First-principles data

We ran DFT (r2SCAN) on In1 Mg1 Zr2 (space group No. 123) and found that its ρ0λ within the basal plane is 10.19 10⁻¹⁶ Ω m² and its ρλ figure of merit for c-axis transport is 26.09 10⁻¹⁶ Ω m².

When Cs2SiCl5I (space group I4mm) is calculated with PET-MAD-S 1.6+D3(BJ) (machine-learned potential), the ΔHf is -1.75 eV atom⁻¹.

When As1 Br2 Pb4 Sb1 (space group No. 10) is calculated with N12-SX, the cell volume per atom is 32.8 Å³/atom.

When F3 Mo1 O3 Rb3 (space group No. 146) is calculated with DFT-PBEsol (remark: without LO-TO splitting), the maximum zone-center phonon frequency (no LO-TO splitting) is 885 cm-1.

We ran DFT (r2SCAN) on Cs1 I1 Li2 Te1 (space group No. 107) and found that its ΔHf is -1.44 eV atom⁻¹.

When Al3 As6 Bi1 Ga2 (space group No. 156) is calculated with GFN1-xTB (tight binding), the cell volume per atom is 24.1 Å³/atom.

When bismuth tellurium bromide (BiTeBr) (space group No. 11) is calculated with vdW-DF3-opt2, the cell volume per atom is 35.6 Å³/atom.

When Cd2HgZnTe4 (space group P3m1) is calculated with DFT (r2SCAN), the me* is 0.06 m_0.

We ran r²SCAN+SOC on Na2GaF5 (space group P4/mmm) and found that its me* is 0.58 m_0.

We ran rev-vdW-DF2 on Cl6 Ga1 In2 Na1 (space group No. 148) and found that its ΔHf is -1.27 eV atom⁻¹.

We ran MACE-MPA-0 (machine-learned potential) on Pb2 Pt1 (space group No. 225) and found that its ΔHf is -0.20 eV atom⁻¹.

We ran DFT (LDA) on Ba1 Pb1 Te2 (space group No. 166) (remark: doubtful: it includes the strain energy of another functional's geometry) and found that its ΔHf is -1.01 eV atom⁻¹.